At the HSE06 hybrid DFT level, neutral P on the Sb site (P<sub>Sb</sub>) (site 2 of 2) in Al<sub>7</sub>P<sub>2</sub>As<sub>3</sub>Sb<sub>2</sub> (R3m) (56-atom cell, chemical potentials of the pure elements) (remark: doubtful: it includes the strain energy of another functional's geometry) shows a defect formation energy of -1.10 eV. According to r²SCAN+SOC, the (010) Au<sub>8</sub>Ag<sub>3</sub>Al<sub>2</sub> surface (Cmmm) (22.4 Å thick film) has a vacuum work function of 4.33 eV. According to r²SCAN+D3(BJ), the (010) surface of RbHS (P21/m) (5.0 Å film) has an E<sub>vac</sub> − E<sub>CBM</sub> of 1.29 eV. According to DFT (PBEsol), a neutral Sc vacancy (V<sub>Sc</sub>) (next to 3 Au, 4 Ga and 1 Zn) in Sc<sub>4</sub>AuZnGa<sub>2</sub> (R-3m) (32-atom cell, chemical potentials of the pure elements) has a defect formation energy of 1.96 eV. At the LAK level, a neutral Ni interstitial in RuNiAl12 (Amm2) (28-atom cell) shows an electronic density of states near the Fermi level (within about 0.4 eV) of 0.360 states/eV per atom. At the HSE06 hybrid DFT level, Se substituting for Ru in Ba2LaRuO6 (R-3) (1 in 4) (remark: not the ground state) shows a net magnetic moment of the simulation cell (spin only) of 4 Bohr magnetons and a largest local spin magnetic moment μ<sub>spin</sub> of 1.046 Bohr magnetons. According to rev-vdW-DF2, a Sn atom occupying a Nb lattice site (Sn<sub>Nb</sub>) in Nb<sub>3</sub>Te<sub>4</sub> (P6<sub>3</sub>/m) (sublattice concentration 1/12) has an electronic density of states near the Fermi level (within about 0.4 eV) of 0.487 states/eV per atom. According to r2SCAN meta-GGA, a Ge atom occupying an Al lattice site (Ge<sub>Al</sub>) in AlTiNbO<sub>6</sub> (Cc) (sublattice concentration 1/4) has an energy of substitution of 4.54 eV. According to r2SCAN meta-GGA, Ir<sub>3</sub>Cu<sub>2</sub> (R-3m) has an average volume per atom of 13.3 Å³/atom. At the DFT (PBEsol) level, the (010) TiW<sub>2</sub>AgAl<sub>5</sub> surface (Fmm2) (13.5 Å thick film) shows a vacuum work function of 4.49 eV. According to r2SCAN meta-GGA, an ultrathin sheet of Hf<sub>2</sub>ZrSe<sub>6</sub> has a valence band maximum below the vacuum level of 5.96 eV. At the MS0 level, the (11-20) Ti<sub>4</sub>C<sub>3</sub>O surface (R-3m) (6.1 Å thick film) shows a calculated E<sub>g</sub> of 0.00 eV. At the MACE-MPA-0 (machine-learned potential) level, Zr3ZnIn2 (P4/mmm) shows a formation energy from the elements of -0.30 eV per atom. At the DFT (PBEsol) level, the (110) YScCu<sub>2</sub> surface (P4/mmm) (7.0 Å thick film) shows a vacuum work function of 3.35 eV. At the r²SCAN+D3(BJ) level, the (001) CaLaSi<sub>2</sub> surface (Cmcm) (13.1 Å thick film) shows an electronic density of states near the Fermi level (within about 0.2 eV) of 0.427 states/eV per atom. At the DFT (PBEsol) level, a F atom occupying a B lattice site (F<sub>B</sub>) in V<sub>3</sub>B<sub>2</sub> (P4/mbm) (sublattice concentration 1/12) shows an energy of substitution of 1.18 eV. At the mBEEF level, CrC (Cmcm) shows a calculated E<sub>g</sub> of 0.00 eV. At the r2SCAN meta-GGA level, Ti substituting for Ta in TaNb5C3 (R3) (1 in 4) shows an energy of substitution of -0.13 eV. According to PET-MAD-S 1.6 (machine-learned potential), neutral Hf on the Pt site (Hf<sub>Pt</sub>) in HfPtGe (Pnma) (24-atom cell, chemical potentials of the pure elements) has a defect formation energy of 1.32 eV. According to r²SCAN+rVV10, an In atom occupying a Ge lattice site (In<sub>Ge</sub>) (site 1 of 2) in Al<sub>2</sub>Ge<sub>2</sub>O<sub>7</sub> (P2<sub>1</sub>/m) (sublattice concentration 1/8) (remark: doubtful) has a calculated widest band gap in the vicinity of the Fermi level of 2.191 eV. At the DFT-LDA level, Sr<sub>2</sub>RhAuN (P4/mmm) shows an electronic density of states near the Fermi level (within about 0.4 eV) of 0.381 states/eV per atom. According to r2SCAN meta-GGA, Cs<sub>2</sub>K<sub>2</sub>Zn<sub>4</sub>Sb<sub>3</sub>P (Cm) has an average volume per atom of 32.0 Å³/atom. According to mBEEF, Sc<sub>2</sub>Rh<sub>3</sub>Sn<sub>2</sub> (Cm) has an electronic density of states near the Fermi level (within about 0.4 eV) of 0.401 states/eV per atom. According to HSE06 hybrid DFT, the (101) surface of Li4IrO4 (I4/m) (9.8 Å film) (remark: not the ground state; doubtful: two programs disagree under PBEsol) has a calculated E<sub>g</sub> of 2.52 eV. At the HISS level, the (010) Cs<sub>2</sub>Se surface (Fdd2) (19.2 Å thick film) shows a valence band maximum below the vacuum level of 3.20 eV. At the HSE06 hybrid DFT level, a (100) surface slab of CaNiCN (around 9 Å in thickness, indices relative to the ordered structure's axes, outermost Ca exchanged for Pb) shows a vacuum work function of 3.84 eV. At the r2SCAN meta-GGA level, a Ta atom occupying a Nb lattice site (Ta<sub>Nb</sub>) in NbRu<sub>3</sub>Si<sub>2</sub> (P4/mmm) (sublattice concentration 1/4) shows an electronic density of states near the Fermi level (within about 0.4 eV) of 0.495 states/eV per atom. At the MS-PBEl level, the (001) CaV<sub>2</sub>O<sub>6</sub> surface (C2/c) (11.1 Å thick film) shows a calculated E<sub>g</sub> of 2.99 eV. According to DFT-LDA, a Sb atom occupying a Se lattice site (Sb<sub>Se</sub>) (site 7 of 7) in Sn<sub>3</sub>GeSSe<sub>7</sub> (P3m1) (sublattice concentration 1/28) (remark: doubtful: it includes the strain energy of another functional's geometry) has an energy of substitution of 0.90 eV. At the LDA+U+SOC level, SnO (Pmn2<sub>1</sub>) shows a calculated E<sub>g</sub> of 1.22 eV. In the lab, SnO (P4/nmm) shows a band gap of 0.7 eV (indirect, approximate). At the MACE-MPA-0 (machine-learned potential) level, the (001) NiNbO<sub>4</sub> surface (C2/m) (12.2 Å thick film) shows a γ<sub>surf</sub> of 0.67 J/m2. At the r²SCAN+SOC level, the (100) BaAuZn<sub>2</sub>Si surface (I4mm) (8.8 Å thick film) shows a vacuum work function of 3.46 eV.